DFT results

Al_Hf–F_i in monoclinic HfO2 was studied in hybrid DFT (HSE06) (remark: Al_Hf–F_i(0) can rearrange into a lower defect; Al_Hf–F_i can rearrange into a lower defect), where its metastable transition level ε(0/-) measured from the VBM equals 2.36 eV and its metastable transition level ε(0/-) measured down from the CBM equals 3.33 eV.